DFT results

Formula	Case	Method	Remark	Thermochemical threshold energy at 0 K [eV]
gas-phase dissociative electron attachment e⁻ + Sn(OH)(acac) → Sn(acac) + OH⁻	acac: acetylacetonato	r²SCAN-D4//ωB97X-D3(BJ)	not checked against measurements	2.38
the gas-phase ion-pair formation e⁻ + SiCl3(dmp) → SiCl2(dmp)⁺ + Cl⁻ + e⁻	dmp: 3-dimethylaminopropyl	PBE0-D3(BJ)//ωB97X-D3(BJ)	not checked against measurements	5.50
TaO + Cl⁻ channel of DEA to gaseous TaOCl	-	ωB97M-V//ωB97X-D3(BJ)	not checked against measurements; a ground state's spin is unsure; spin-contaminated; lacks the spin-orbit correction	0.87
gas-phase ion-pair formation e⁻ + GaMeCl → GaMe⁺ + Cl⁻ + e⁻	-	B2GP-PLYP-D3(BJ)//ωB97X-D3(BJ)	not checked against measurements	7.18